## α-cristobalite SiO2(101) surface with 4.9 single silanol groups per nm², surface Si atom (bonded to 3 O, and to C of the adsorbate; 1.7 Å below the adsorbate-free surface's top heavy atom) beside reacted GaMe (split into GaHO (with OH from the slab, with no bond to the surface) and CH3 (on Si)), adsorbed at a surface density of 0.61 × 10¹⁴ per cm²
r²SCAN on r²SCAN+rVV10 geometries results
remark: other products may be lower
Bader charge of Si (ground state): 3.13 e
Bader charge of Si (with the core hole, counting its charge): 3.01 e

## bare Si(100), with buckled dimers (p(2×2)), surface Si atom (bonded to 3 Si, and to O of the adsorbate; 0.4 Å below the adsorbate-free surface's top heavy atom) beside intact adsorbed Cr(CO)6, coverage 0.85 per nm²
r²SCAN on r²SCAN+rVV10 geometries results
Bader charge of Si (ground state): 0.12 e

## β-Si3N4(0001) with 6.0 Si-H and 6.0 NH per nm², surface Si atom (bonded to 3 N, and to O of the adsorbate; 0.1 Å below the adsorbate-free surface's top heavy atom) beside reacted atomic O (turned into OH (with H from the slab, on Si)), adsorbed at a surface density of 0.67 × 10¹⁴ per cm²
r²SCAN on r²SCAN+rVV10 geometries results
remark: other products may be lower
Bader charge of Si (ground state): 3.12 e
Bader charge of Si (with the core hole, counting its charge): 3.17 e